DFT results

compound	space group	functional	result
ZnGeN2	Ima2	DFT (r2SCAN)	lattice constant a 5.525 Å; lattice constant b 7.408 Å; lattice constant c 5.264 Å; density 5.118 g/cm³; mean distance to the nearest neighbour 1.857 Å; shortest distance from Zn to its first shell of neighbours 1.929 Å
Ni2Pr3Si7	Amm2	DFT-PBE	lattice constant a 4.179 Å; lattice constant b 4.082 Å; lattice constant c 25.86 Å
Ga3CoHo3	Pnma	DFT-PBE	lattice constant a 12.80 Å; lattice constant b 4.433 Å; lattice constant c 10.24 Å
Pb2MnSb6O18	R3m	PBE+U	lattice constant a 10.51 Å; lattice constant c 11.21 Å